Task: estimate the r²SCAN+rVV10 result for an N atom (in C4H13N2OZr; bonded to 2 C and Zr; accepting an H bond from O; one of 2 alike) of the adsorbed product of the step O-Zr(NMe2)3* + H2O → O-Zr(NMe2)2(OH)* + HNMe2 (earlier: Zr(NMe2)4 binds at O-H and loses NMe2 as HNMe2) on hydroxylated hexagonal La2O3(0001) (10.0 OH/nm²) (coverage 0.83 per nm²) (remark: one of several forms of this termination; the surface is metastable, as it has a lower form; the product may have lower forms).
Answer: bond length N-C 1.45 Å, bond length N-Zr 2.19 Å, hydrogen-bond length from H to its acceptor (accepted from O) 2.04 Å and height above the adsorbate-free surface's top heavy atom 1.8 Å

Q: What does r²SCAN+rVV10 give for an N atom (bonded to 2 C, and to Zn of the surface) of intact adsorbed pyridine on bare zinc-blende ZnS(110) (coverage 0.82 per nm²)?
A: The bond length N-C is 1.34 Å, the bond length N-Zn (to the surface) is 2.07 Å and the height above the adsorbate-free surface's top heavy atom is 1.5 Å.

Task: estimate the r²SCAN+rVV10 result for an N atom (in C2H6N; bonded to 2 C, and to 2 Cu of the surface; one of 2 alike) of the adsorbed product of the step Ti(NMe2)3* → Ti(NMe2)2* + NMe2* (earlier: Ti(NMe2)4 dissociates at its bond to NMe2) on adsorbate-free Cu (111) facet (coverage 1.14 per nm²) (remark: the product may have lower forms).
Answer: bond length N-C 1.45 Å, shortest bond length N-Cu (to the surface) 2.02 Å, longest bond length N-Cu (to the surface) 2.04 Å and height above the adsorbate-free surface's top heavy atom 1.8 Å

Q: What does r²SCAN+rVV10 give for an N atom (in C6H18N3Ti; bonded to 2 C and Ti; one of 2 alike) of the adsorbed product of the step Ti(NMe2)4 → Ti(NMe2)3* + NMe2* on adsorbate-free Co (0001) facet (coverage 1.19 per nm²) (remark: the product may have lower forms)?
A: The bond length N-C is 1.45 Å, the bond length N-Ti is 1.93 Å and the height above the adsorbate-free surface's top heavy atom is 3.5 Å.